With MS-B86bl, we obtain for the (001) surface of Zn2ZrGe2 in Cmcm (7.6 Å film) a DOS within ~0.2 eV of EF of 0.429 states/eV per atom.